Within r2SCAN, Na3Ga3As4O12 in I-43d is found to have a volume per atom of 17.0 Å3/atom.

K2HfMo2O9 in P42/m was studied in r2SCAN+U+rVV10, where its G equals 6 GPa and its Young modulus equals 16 GPa.

Within r2SCAN, Re2B3 in P-3m1 is found to have a ΔH_f of -0.42 eV per atom.

Within r2SCAN+rVV10, CoInTe2 in C2 is found to have a volume per atom of 30.0 Å3/atom.

Ti21Ge11 in Amm2 was studied in r2SCAN (remark: the magnetic order is undecided), where its magnetic moment per atom equals 0.01 μB per atom.

Cd2Sn3S8 in R-3m was studied in HSE06+D3, where its ΔH_f equals -0.51 eV per atom.

Y11BeW12O48 in P1 was studied in r2SCAN+U, where its G equals 62 GPa and its Young modulus equals 159 GPa.

Within HSE06, as a correction to r2SCAN+rVV10, the (0001) surface of RbBiSe2 in P63/mmc is found to have an IP_HSE06 of 2.12 eV and an electron affinity (EA) from the HSE06 hybrid functional of 0.45 eV.